triclinic C7H12ClCuN5O6 in No. 2 by r2SCAN+rVV10 => mean atomic volume 9.4 A^3/atom
tetragonal cadmium indium selenide in No. 121 by r2SCAN+rVV10 => conduction-band effective mass parallel to the ab plane 0.15 m0, electron m* (∥ c) 0.16 m0 [observed: CdIn2Se4 (phase not stated): electron mass = 0.15 m_e; CdIn2Se4 (α, P-42m): electron mass = 0.15 m_e (300 K, thermoelectric power)]
orthorhombic Mg2Au3 in No. 43 by r2SCAN meta-GGA => minimum Mg–Au interatomic distance 2.73 angstrom
DyErCl6 in C2 by r2SCAN+rVV10 => in-plane electron effective mass 1.2 m0, electron DOS mass mde 1.8 m0, effective DOS Nc (T = 300 K) 5.9e+19 cm⁻³, energy offset of the second conduction band from the first 0.08 eV, hole effective mass mh* 2.0 m0, in-plane effective mass of holes 5.0 m0
rhombohedral K3Tl3NiF8 in No. 166 by r2SCAN+U => size of the spin moment per nickel atom with spin-orbit interaction included 1.76 μ_B, total spin mag. moment incl. SO coupling 2.00 μB per formula unit
trigonal LaScZn2Ga2 in No. 164 by r2SCAN meta-GGA (remark: metallic, and in good metals electrons carry most of the heat) => bulk-to-shear modulus ratio 1.34, vl 5.03 km/s, S-wave velocity VS 3.08 km/s, average speed of sound 3.40 km/s, ΘD 372 K, glass limit of κ_lat 0.84 W/m-K
FePtO4 in Cmmm by r2SCAN+U => average partial charge on iron by Bader partitioning 1.98 e, average partial charge on platinum by Bader partitioning 1.86 e, average partial charge on oxygen by Bader partitioning -0.96 e
L10 FeNi in P4/mmm by r2SCAN meta-GGA => wavelength of the dip in R(λ) 410 nm, reflectance at the local minimum of the reflection spectrum 52 %
rhombohedral Ni5O8 in No. 166 by r2SCAN+U => pressure derivative of the band gap -10.2 meV/GPa, calculated band gap volume deformation potential 1.25 eV, calculated aV (lowest direct gap) 0.97 eV, volume dependence of the magnetic moment, ∂ln m/∂ln V 0.13, K 122 GPa
cubic Y6Al2ON in No. 225 by r2SCAN meta-GGA => orbital-resolved DOS at EF for Y 4d (eV⁻¹ per Y atom) 0.75, orbital-resolved DOS at EF for Al 3p (eV⁻¹ per Al atom) 0.015, orbital-resolved DOS at EF for O 2p (eV⁻¹ per O atom) 0.036, orbital-resolved DOS at EF for N 2p (eV⁻¹ per N atom) 0.025
monoclinic NH4PO2N2H4 in No. 14 by r2SCAN+rVV10 => calculated VBM–CBM gap 5.11 eV
monoclinic Sc8Hf2Zr in No. 12 by r2SCAN meta-GGA => average Bader volume of Sc 19.2 Å³, average Bader volume of Hf 39.4 Å³, average Bader volume of Zr 32.9 Å³